Computed values

Li2PbSiO4 [Pmn21]
functional: r2SCAN, of the electrons alone, at long wavelengths
n: 1.954
Δn: 0.025